At the dielectric-dependent range-separated hybrid r2SCAN level, Sb-for-Sn substitution in suspended single-layer SnS with puckered (phosphorene-like) structure (remark: the defect holds the carrier little better than the perfect sheet does; an unsure charge correction; such values missed their lab check) shows a transition level ε(-/2-) measured from the VBM of 3.00 eV, a transition level ε(-/2-) measured down from the CBM of 0.08 eV and an ε(-1/-2) vs. vacuum of -2.67 eV.
At the RPBE//rev-vdW-DF2 level, the reaction Si(CH3)3(N(C(CH3)(NCH3))(CH3))* → Me-amd* + Si(CH3)3* on Cu(111) (Me-amd: N,N'-dimethylacetamidinate) (remark: not checked against measurements) shows a surface reaction energy ΔE, each adsorbate in its own cell of 0.15 eV.